Formula, Case, Method, Remark, Result
"4H-SiC(0001), with one OH on each top Si atom", "ordered monolayer of the aminosilane C16H21NSi (O-H* + R-SiMe2(NMe2) → O-SiMe2R* + HNMe2, R = biphenyl-4-yl)", rev-vdW-DF2, "not checked against measurements; on the hexagonally stacked one of this polytype's two terraces; a small difference, which magnifies errors", grafting energy per additional molecule between grafting densities of 2.44 and 3.05 nm⁻² (negative = favourable) -0.1 eV
bare rutile TiO2(110), "ordered monolayer of the carboxylic acid C13H23F3O2 (R-COOH → RCOO* + H*, R = 12,12,12-trifluorododecyl, H* on a surface anion)", optB88-vdW on rev-vdW-DF2 geometries, "not checked against measurements; sensitive to the slab's thickness; a small difference, which magnifies errors; at one density or more, not every molecule is bonded to the surface; at one density or more, protons moved, so the layer isn't quite the equation's product", grafting energy per additional molecule between grafting densities of 3.49 and 3.92 nm⁻² (negative = favourable) -1.6 eV
clean Al(111) single-crystal surface, "ordered monolayer of the phosphonic acid C6H7O3P (R-PO(OH)2 → RPO3* + H2, R = phenyl)", r²SCAN+rVV10 on rev-vdW-DF2 geometries, "not checked against measurements; a thicker slab binds a little more weakly; a small difference, which magnifies errors; at one density or more, the molecules pull a cation off the surface, and may etch it", grafting energy per additional molecule between grafting densities of 4.15 and 4.84 nm⁻² (negative = favourable) -8.2 eV
bare Cu(110), "ordered monolayer of the thiol C6H6S (R-SH → RS* + ½ H2, R = phenyl)", r²SCAN+rVV10 on rev-vdW-DF2 geometries, "not checked against measurements; without the metal adatoms that real thiolates bind; a thicker slab binds a little more weakly; a small difference, which magnifies errors; at one density or more, a ring has leant over, and binds through its carbons", grafting energy per additional molecule between grafting densities of 3.19 and 3.72 nm⁻² (negative = favourable) -1.3 eV
bare rutile SnO2(110), "ordered monolayer of the phosphonic acid C2H7O3P (R-PO(OH)2 → RPO3H* + H*, R = ethyl, H* on a surface anion)", rev-vdW-DF2, "not checked against measurements; sensitive to the slab's thickness; a small difference, which magnifies errors; at one density or more, a proton has passed between the heads, so the equation gives their average form; at one density or more, protons moved, so the layer isn't quite the equation's product", grafting energy per additional molecule between grafting densities of 2.33 and 3.11 nm⁻² (negative = favourable) -1.9 eV